the aqueous cleavage of the Si-C bond of Si(OH)3-CH2Cl (a cluster model of a low-k film, as made or after a plasma) by HF2⁻, 3 further explicit waters, etchant at 1 mol/L, associative path by ωB97M-V/SMD//B3LYP-D4 (remark: this method missed its lab check) -> Gibbs energy of the reactant complex relative to the separated reactants (25 °C) 7.6 kJ/mol, Gibbs energy of the first transition state relative to the separated reactants (Si-F forms and H transfer, 25 °C) 48.9 kJ/mol, Gibbs energy of the intermediate relative to the separated reactants (adduct, 25 °C) 34.1 kJ/mol, Gibbs energy of the second transition state relative to the separated reactants (Si-C breaks and 3 H transfers, 25 °C) 128.2 kJ/mol, Gibbs energy of the product complex relative to the separated reactants (25 °C) -93.7 kJ/mol
alpha-quartz SiO₂, complex formed by a Na interstitial and a substitutional B impurity at the Si site, charge 0, C1 symmetry, local vibrational mode: the 2nd highest of 3, in a phonon gap by HSE06 at r2SCAN's lattice (remark: its lab check passed, but had no case like this) -> harmonic wavenumber 973 cm-1
Pmn21-HfO₂ (polar orthorhombic) as a freestanding (110) slab 2 cation layers thick, Miller indices referred to a 3.4 × 5.1 × 3.8 Å cell, clean surface by r2SCAN+rVV10 (remark: not checked against measurements) -> effective coordination number in cation layer 1 (counted from the surface, mean of both faces) 5.7
wurtzite AlN doped with 16.7% In on the cation sites, film orientation (0001), -2% biaxial strain, Al₄₀In₈N₄₈ simulation cell, one quasi-random structure by LDA (remark: not checked against measurements) -> static permittivity perpendicular to c (at fixed strain) 8.40, static permittivity along c (at fixed strain) 9.73
Rh_5/α-MoO₃(010) (clean surface), unreacted on the surface by PBEsol (remark: the same calculation in r2SCAN+rVV10 missed its lab check; an atom lies within the surface) -> energy of the heaped or upright form less the flat-lying form -0.36 eV
amorphous multicomponent oxide with In, Ga and Zn cations in a mole ratio of 1:2:1, Ga atom (bonded to 5 O; to 6 O without the defect; 3.79 Å from the defect) at interstitial H (charge -1; as a hydroxyl; nearest metals Ga at 2.5 Å, Ga at 2.6 Å, Ga at 2.6 Å, Ga at 2.6 Å and In at 2.6 Å) by LAK on r2SCAN geometries (remark: such values missed their lab check; a learned potential made the glass; metals trap two of the electrons, and in HSE06 such forms are almost never as stable as charge +1) -> quadrupole coupling C_Q of ⁷¹Ga 16.6 MHz
an O vacancy near the interface of amorphous SiO2 on amorphous InGaZnO4 (model 2), 1.8 Å into the amorphous SiO2 from interface 2, total charge +1, reaction: H in the O vacancy → the vacancy + H on a nearby anion by r²SCAN (remark: one path at one site in one model; only H's modes are counted; not checked against measurements) -> zero-point correction to the forward barrier (with hydrogen) -0.103 eV, zero-point correction to the forward barrier (with deuterium) -0.073 eV, zero-point correction to the reverse barrier (with hydrogen) -0.179 eV, zero-point correction to the reverse barrier (with deuterium) -0.127 eV, zero-point correction to the reaction energy (with hydrogen) 0.076 eV, zero-point correction to the reaction energy (with deuterium) 0.054 eV
(0001) surface of fluorinated α-Al₂O₃, 10.2 F atoms/nm², reaction AlI* + F* + HI(g) → AlI2* + HF(g) at a top Al atom (originally bonded to 3 F and 3 O), with surface reconstruction, 1.37 nm² surface cell by ωB97M-V//r2SCAN+rVV10 (remark: not checked against measurements; a state may be metastable; the starting site has a lower form; the surface has many rebuilt forms, and lower ones may exist) -> reaction energy of the ligand's uptake 0.35 eV
InGaZnO₄ quenched into the amorphous state at 3 K ps⁻¹, O atom (bonded to 1 In, 1 Ga and 1 Zn; 2.75 Å from the defect) at interstitial H (charge -1; as H on metal; nearest metals Zn at 1.7 Å, In at 1.8 Å, In at 2.8 Å, Ga at 3.3 Å and Zn at 3.5 Å) by LAK on r2SCAN geometries (remark: such values missed their lab check; a learned potential made the glass; usually not the lowest form at this charge) -> quadrupole coupling C_Q of ¹⁷O 5.05 MHz
substitutional Nb on one Si site 4.4 Å below the Si-terminated (112) surface of tetragonal MoSi₂ by rev-vdW-DF2 -> height of Nb above the clean surface's top atoms -3.77 Å, displacement of Nb from the lattice site 0.59 Å, distance from Nb to the nearest Mo 2.52 Å, distance from Nb to the nearest Si 2.65 Å, Bader charge of Nb 0.82 e, largest displacement of a host atom 0.56 Å
gas-phase dissociation AlH2(SMe)⁺ → AlH2 + SMe⁺ by ωB97M-V//ωB97X-D3(BJ) (remark: not checked against measurements) -> dissociation energy at 0 K 4.13 eV
wurtzite BeO, Cl interstitial by r²SCAN (remark: the guest may have taken a host atom's site) -> Bader charge of the Cl atom (defect charge +1) -0.90 e, Bader charge of the Cl atom (defect charge -1) -0.93 e
single gas-phase pair of neutral Na and Re atoms, lowest-energy state found, zero impact parameter, as a function of c.m. collision energy by scalar-relativistic r2SCAN (remark: not checked against measurements) -> distance of closest approach (at 300 eV) 0.745 Å, distance of closest approach (at 1000 eV) 0.530 Å, distance of closest approach (at 3000 eV) 0.3641 Å
a stack of amorphous SiO2 between TiN(001) electrodes with 1.7 more O per nm², interface 1 by HSE06 (remark: one small model of the interface; this method failed its lab check on electron barriers) -> hole barrier from the Fermi level to the oxide's VBM 4.82 eV
Ni(CH₂CHCH) adsorbed on the Al(CH₃)-precovered (6.4 nm⁻²), Al/Ni-terminated NiAl(110) surface, slab area 0.94 × 10⁻¹⁴ cm² per cell by rev-vdW-DF2 (remark: this method missed its lab check on clean surfaces; the layer rearranges into a higher form than its reference, and a lower one may exist; an adsorbed state may be short-lived) -> formation energy (against Ni(s), CH4(g) and H2(g)) 4.40 eV, change in adsorption energy from the clean surface (positive if weaker) 0.54 eV
polar orthorhombic (Pca21) HfO₂ with Sn on 18.8% of the cation sites, stress-free, one Hf₂₆Sn₆O₆₄ SQS, homogeneous ferroelectric reversal along the tetragonal-mediated path by r²SCAN (remark: not checked against measurements; the tetragonal structure is distorted) -> switching barrier 66.3 meV per formula unit, energy of the reversed state relative to the start, with the dopants left in place 1.3 meV per formula unit, spontaneous polarization (half the charge switched along c) 42.6 μC/cm²
bare Ru(0001) versus amorphous HfO2 with 6.7 OH per nm², initial uptake of (cyclopentadienyl)tris(dimethylamido)hafnium after the inhibitor butanal (100 Pa; a layer with a one-molecule gap in each cell wherever it stays), precursor at 10 Pa by transition-state theory on rev-vdW-DF2//r2SCAN+rVV10 (no better than guessing on published processes) (remark: this method missed its lab check on sticking probabilities; first steps on ideal surfaces, not a film's selectivity; one patch of a glass that a learned potential made; this approach missed its lab check on selectivity; uptake on HfO2 is rough; uptake on Ru(0001) may be too high) -> log10 of the uptake rate on Ru(0001) over that on HfO2 (150 °C) -6.5, log10 of the uptake rate on Ru(0001) over that on HfO2 (250 °C) -7.3, log10 of the uptake rate on Ru(0001) over that on HfO2 (350 °C) -7.5
rutile TiO₂ with 2 Ti replaced by Al and 2 by Ta in a supercell of 8 formula units, lowest arrangement found, stress-free, space group Imma, the ideal rutile cell's axes a ≤ b by PBEsol (remark: not checked against measurements) -> lattice constant a 4.590 Å, lattice constant b 4.590 Å, lattice constant c 2.950 Å, volume per formula unit 31.08 Å³, largest deviation of a cell angle from 90° 0.3 degrees
O vacancy near the interface of orthorhombic Hf₀.₅Zr₀.₅O₂(100) on amorphous SiO₂, 0.3 Å into the orthorhombic Hf0.5Zr0.5O2 from interface 2, at a site bonded to 1 Hf + 1 Si + 1 Zr by HSE06 (remark: one site in one model; this method missed its lab check; includes rebonding) -> vertical level above valence band of orthorhombic Hf0.5Zr0.5O2 (charge -2 to -1) 4.26 eV, relaxation energy after the vertical transition (charge -2 to -1) 1.18 eV, mass-weighted displacement ΔQ between the charge states (-1/-2) 5.7 amu^½ Å
gas-phase reaction MoOF4 + SiH3NHSiH3 → MoO(N(SiH3)2)F3 + HF, second reactant: a molecular model of an imide bridge; surface modeled: silicon nitride by transition-state theory with Eckart tunneling on CCSD(T)//ωB97X-D3(BJ) (ωB97X-V for some structures) (remark: not checked against measurements; its basis overbinds saddles with such heavy atoms, so the barrier is probably too low) -> log10 of the rate constant in cm³ molecule⁻¹ s⁻¹ (100 °C, high-pressure limit) -20.1, log10 of the rate constant in cm³ molecule⁻¹ s⁻¹ (200 °C, high-pressure limit) -19.1, log10 of the rate constant in cm³ molecule⁻¹ s⁻¹ (300 °C, high-pressure limit) -18.4, log10 of the rate constant in cm³ molecule⁻¹ s⁻¹ (400 °C, high-pressure limit) -17.9
clean Cu(111), C atom (in CO; bonded to O, and to 3 Cu of the surface) of the adsorbed product of the step Mo(CO)6 → Mo(CO)5* + CO*, coverage 1.14 × 10¹⁴ cm⁻² by RPBE ΔSCF on r2SCAN+rVV10 geometries (remark: its lab check passed, but had no case like this; the product may have lower forms) -> core-level C 1s binding energy (from the Fermi level, calibrated to one measured line) 285.51 eV
the gas-phase dissociation CoCl(CO) → Co(CO) + Cl by B2GP-PLYP-D3(BJ)//ωB97X-D3(BJ) (remark: not checked against measurements) -> bond dissociation energy at 0 K 4.90 eV
bare TiN(100) substrate compared with an amorphous Si₃N₄ substrate exposing 4.3 NH₂ and 4.3 NH sites per nm², initial uptake of tricarbonyl(trimethylenemethane)ruthenium after the inhibitor 3-hexyne (100 Pa; a full layer wherever it stays), at 10 Pa precursor by transition-state theory on optB88-vdW//r2SCAN+rVV10 (no better than guessing on published processes) (remark: r2SCAN+rVV10 missed its lab check on sticking probabilities; first steps on ideal surfaces, not a film's selectivity; one patch of a glass that a learned potential made; the limits are for a further step that takes 1 s or no time; the slab has a lower form; this approach missed its lab check on selectivity; uptake on TiN(100) is rough) -> lower limit of log10 of the uptake rate on TiN(100) over that on Si3N4 (150 °C) -15.3, lower limit of log10 of the uptake rate on TiN(100) over that on Si3N4 (250 °C) -14.9, lower limit of log10 of the uptake rate on TiN(100) over that on Si3N4 (350 °C) -14.6, upper limit of log10 of the uptake rate on TiN(100) over that on Si3N4 (150 °C) -7.8, upper limit of log10 of the uptake rate on TiN(100) over that on Si3N4 (250 °C) -5.3, upper limit of log10 of the uptake rate on TiN(100) over that on Si3N4 (350 °C) -4.8
reaction RuCp2* + O* → Ru(cyclo[CCHCHCHCH])(Cp)* + OH* on Ru(0001) precovered with 5.0 O per nm², slab area 1.59 × 10⁻¹⁴ cm² per cell by r2SCAN+rVV10//rev-vdW-DF2 (remark: the same calculation in rev-vdW-DF2 missed its lab check on clean surfaces' barriers; only an estimate, as no saddle converged) -> activation barrier from the separately adsorbed reactants 0.90 eV
bixbyite In₂O₃, O self-interstitial, charge 0, atom: O with 1 O at 1.50 Å and 2 In at 2.09 to 2.16 Å, part of the defect by r2SCAN ΔSCF (remark: such values missed their lab check) -> core-level O 1s binding-energy shift (relative to the perfect crystal) 1.68 eV, initial-state part of the O 1s shift (relative to the perfect crystal) 1.16 eV, final-state (screening) part of the O 1s shift (relative to the perfect crystal) 0.52 eV
gaseous TaCl4(NEtMe)⁺, doublet, cation of: tetrachloro(ethylmethylamido)tantalum by ωB97X-D3(BJ) (remark: the ion is at best metastable) -> Hirshfeld charge on the Ta atom 0.66 e, least positive Hirshfeld charge on one Cl atom -0.07 e, most positive Hirshfeld charge on one Cl atom 0.00 e, Hirshfeld charge on the ethylmethylamido ligand 0.48 e, Hirshfeld spin population on the Ta atom -0.01, lowest Hirshfeld spin population on one Cl atom 0.00
amorphous In-Ga-Zn oxide (In:Ga:Zn = 4:1:1), O atom (bonded to 2 In and 1 Ga; to 2 In, 1 Ga and 1 Zn without the defect; 3.49 Å from the defect) at interstitial H (charge -1; as a hydroxyl; nearest metals Ga at 2.3 Å, In at 2.4 Å, In at 2.6 Å, Zn at 2.7 Å and In at 2.7 Å) by r²SCAN (remark: such values missed their lab check; a learned potential made the glass; metals trap two of the electrons, and in HSE06 such forms are almost never as stable as charge +1) -> quadrupole coupling C_Q of ¹⁷O 4.30 MHz, field-gradient asymmetry η 0.35
first transition state in the aqueous cleavage of the Ge-Si bond of Ge(SiH3)(OH)2-SiH3 (a cluster model of SiGe) by water (helped by F⁻), 3 further explicit waters, etchant at 1 mol/L, associative path; at this point: Ge-O forms and 3 H transfers by ωB97M-V/SMD//B3LYP-D4 -> Ge-Si Wiberg bond order (bond to the leaving group) 0.94, intrinsic atomic orbital charge on the central Ge 0.85 e, intrinsic atomic orbital charge on the leaving Si 0.41 e, Ge-O Wiberg bond order (forming bond) 0.09
the gas-phase dissociative ionization e⁻ + AlCl3 → AlCl2⁺ + Cl + 2 e⁻ by r2SCAN-D4//ωB97X-D3(BJ) (remark: not checked against measurements) -> thermochemical threshold energy at 0 K 12.82 eV
3C-SiC in #216, substitutional W impurity at the C site by r2SCAN with HSE06 band edges + a polaron self-interaction correction (remark: such peaks were too low in GaN) -> emission peak if radiative (hole capture at charge +1) 0.89 eV
H-transfer step from adsorbed NH₂N to the Mo(111) surface, NH₂N* → NHN* + H* by RPBE//rev-vdW-DF2 (remark: not checked against measurements) -> reaction energy (each species adsorbed separately) -0.23 eV
the gas-phase ion-pair formation e⁻ + Ru(C2H4)(CO)2 → Ru(C2H4)(CO)⁻ + CO⁺ + e⁻ by PBE0-D3(BJ)//ωB97X-D3(BJ) (remark: not checked against measurements) -> thermochemical threshold energy at 0 K 14.88 eV